At the ωB97M(2) with measured sublimation enthalpies and rev-vdW-DF2's formation energy of the solid level, the net deposition reaction Mo(PF3)6 (g) + 4 SiHCl3 (g) -> MoSi2 (s) + 2 SiCl4 (g) + 6 PF3 (g) + 4 HCl (g) (remark: the same calculation in ωB97M-V missed its lab check) shows a ΔH_rxn(298 K) of 4.50 eV.

At the ωB97M(2) with measured sublimation enthalpies level, the reaction Rh(hfac)(CO)2(g) + 3/4 Al(CH3)3(g) → Rh(s) + 3/4 Al(hfac)(CH3)2(g) + 1/2 CF3CHO(g) + 1/2 C2H4(g) + 2 CO(g) (hfac: hexafluoroacetylacetonate) (remark: the same calculation in ωB97M-V missed its lab check) shows a ΔH_rxn(298 K) of -0.26 eV.

At the ωB97M-V with measured sublimation enthalpies level, the reaction Ir(CH2CHCH2)3(g) → Ir(s) + 3 CH2CCH2(g) + 3/2 H2(g) (remark: this method missed its lab check) shows a ΔH_rxn(298 K) of 3.21 eV.

At the ωB97M-V with measured sublimation enthalpies and rev-vdW-DF2's formation energy of the solid level, the reaction Ti(N(CH3)2)4(g) + SiH3N(CH3)2(g) → TiSi(s) + HN(CH3)2(g) + 4 CH3NCH2(g) + 3 H2(g) (remark: this method missed its lab check) shows a ΔH_rxn(298 K) of 3.97 eV.